[HSE06] monoclinic O2Zr [No. 14], defect pair of Cl incorporated on the O sublattice and the F interstitial (Cl_O–F_i), charge +1, spin 1/2, on the O site with 3 Zr at a mean 2.09 Å, about C1 symmetry, nucleus: O with 3 Zr at 2.04 to 2.14 Å, 2.57 Å from the atom with the most spin (remark: this charge is never the stable one): ¹⁷O A-tensor eigenvalue of smallest magnitude = -1.87 MHz, ¹⁷O HFC principal value Aii (second largest in magnitude) = -1.91 MHz, ¹⁷O HFC principal value Aii (greatest in magnitude) = -14.1 MHz, core correction A1c to the ¹⁷O Fermi-contact hyperfine coupling = 3.17 MHz
[r2SCAN on HSE06 geometries] monoclinic HfO2 [P21/c], Sr on Hf's site next to interstitial H, charge 0, spin 1/2, about C1 symmetry, nucleus: Hf with 7 O at 2.02 to 2.44 Å, 2.03 Å from the atom with the most spin (remark: this charge is never the stable one; the isotropic part lacks core polarization): isotropic component of the ¹⁷⁷Hf hyperfine tensor = -21.3 MHz, dipolar ¹⁷⁷Hf hyperfine coupling constant T (A∥ = a_iso + 2T) = -0.82 MHz
[RPBE ΔSCF on r2SCAN+rVV10 geometries] Mo(110) (clean surface), C atom (bonded to 3 H and Zn) of intact adsorbed ZnMe2, coverage 0.89 per nm² (remark: not checked against measurements; at best metastable, as a reacted form is lower): ΔBE(C 1s) + Φ(adsorbate-free surface), relative to C coordinated to 3 H and one Zn in gaseous ZnMe2 = -1.77 eV
[r2SCAN] GaSb (F-43m) at 6.25% C occupancy of the Ga site (1.1×10²¹ C atoms per cm³), periodic array of neutral dopants, at the undoped r2SCAN+rVV10 lattice, no spin-orbit coupling (remark: not checked against measurements; its carriers are neither clearly free nor bound): host-core-aligned shift of the valence band maximum (VBM) with doping = -0.071 eV, fraction of spectral weight preserved at the valence band edge = 93 %, proportion of the VBM wavefunction residing on C = 1.4 %
[r2SCAN+rVV10//rev-vdW-DF2] NH2* on Ru(10-15) at an acac precoverage of 1.8 nm⁻², 1.69 nm² cell, acac: acetylacetonate (remark: the same calculation in rev-vdW-DF2 missed its lab check on clean surfaces): formation energy w.r.t. NH3(g) + H2(g) = -1.53 eV
[r2SCAN] In-doped Σ9 (114)[1-10] symmetric tilt grain boundary of fcc Cu, substituting for Cu 3.2 Å from the boundary plane, one solute atom per 1.08 nm² (remark: this method missed its lab check): segregation energy from substitutional solution in bulk copper (negative when the solute is bound) = 0.01 eV
[r2SCAN with HSE06 band edges] B4C [No. 8], Se incorporated on the C sublattice (Se_C), on the 2a site with 6 B neighbours at a mean 1.74 Å, in the growth that favours it most, with chemical potentials relative to the elements of -0.64 eV for Se and -0.55 eV for C (remark: not converged with the cell's size; not checked against measurements): defect formation energy ΔHD,q (q = +2, EF = EV) = 1.96 eV, defect formation energy ΔHD,q (q = +1, EF = EV) = 4.24 eV, defect formation energy ΔHD,q (q = 0, EF = EV) = 6.08 eV, defect formation energy ΔHD,q (q = -1, EF = EV) = 9.35 eV, defect formation energy ΔHD,q (q = -2, EF = EV) = 12.62 eV, formation energy for EF in the middle of the band gap = 5.76 eV
[G0W0@ωB97X-D3(BJ)//ωB97X-D3(BJ)] gaseous Ru(EtCp), name: (ethylcyclopentadienyl)ruthenium (remark: not checked against measurements): EB of occupied level 1 (numbered from the HOMO, degenerate levels grouped) = 5.5 eV, EB of occupied level 2 (numbered from the HOMO, degenerate levels grouped) = 6.6 eV, EB of occupied level 3 (numbered from the HOMO, degenerate levels grouped) = 7.0 eV, EB of occupied level 4 (numbered from the HOMO, degenerate levels grouped) = 7.1 eV, EB of occupied level 5 (numbered from the HOMO, degenerate levels grouped) = 7.5 eV, EB of occupied level 6 (numbered from the HOMO, degenerate levels grouped) = 9.1 eV